Pt₂TiSi₆ (space group P3̄m1, trigonal), fixed TiNi₂Si₆ cell; LAK; computed energy gap 0.0 eV
CrAgRb₂I₆ (space group P3̄m1, trigonal), ↑↓↑↓ spin stacking of (0001) planes; DFT (PBEsol); cell volume per atom 38 Å^3/atom